Simulation summary

Ag23PbHgO4(PO4)7 in P1; r2SCANh; formation enthalpy: -1.14 eV atom⁻¹
Ta2Si3As in Pmma; r²SCAN; formation enthalpy: 0.16 eV atom⁻¹
MnSiN2 in Pna21; HSE; formation enthalpy: -1.00 eV atom⁻¹
ThPd4Pt8 in I4/mmm; r²SCAN; formation enthalpy: -0.29 eV atom⁻¹
MgBeC in P63/mmc; r²SCAN; formation enthalpy: 0.03 eV atom⁻¹
Ni3Hg2Al2 in I4/mmm; r²SCAN; formation enthalpy: -0.29 eV atom⁻¹
Mn2TiO5 in Cmc21; HSE; formation enthalpy: -2.34 eV atom⁻¹
LaPa3N4 in P4/nmm, spin polarization neglected; r²SCAN; formation enthalpy: -1.70 eV atom⁻¹
La5NSe4 in I4/m; r²SCAN; formation enthalpy: -2.05 eV atom⁻¹
Y3FeO6 in Cmc21; r2SCANh; formation enthalpy: -3.39 eV atom⁻¹
Cs2PtTe2S in P1; r2SCAN+rVV10; formation enthalpy: -0.92 eV atom⁻¹
Ti4Ag2Au3C3 in P63/mmc; GGA-PBEsol; formation enthalpy: -0.57 eV atom⁻¹